Calculated properties

Experiment gives MoB2 (phase not stated) a Debye temperature of 534 K (calorimetric, low-temperature heat capacity). According to PET-OMAD-S (machine-learned potential), molybdenum diboride (P63/mmc, No. 194) has an elastic stiffness coefficient c44 of 207.3 GPa, a VRH Poisson's ratio of 0.204, a longitudinal acoustic velocity (polycrystalline average) of 8.783 km/s, a polycrystalline shear wave velocity of 5.355 km/s and a Θ_D (elastic) of 836.9 K.
At the PBE+D4 level, the (111) surface plane of cubic rubidium sulfide (13.6-Å-thick slab) shows an ionization potential (IP) of 2.9 eV.
At the r²SCAN level, the point defect Si_Al (4-fold site) in Al3 C3 Sc1 (P63/mmc, No. 194) (1/18 substitution) shows a cell parameter a of 3.340 Å, a c of 16.66 Å, a mean dopant–neighbour distance over the 4 closest atoms of 1.932 Å and an atomic volume change ΔΩ/Ω_0 of -0.746 %.
At the GGA-PBE level, Ag1 Cu3 O2 (R-3m, No. 166) shows a V/N of 15 Å³/atom.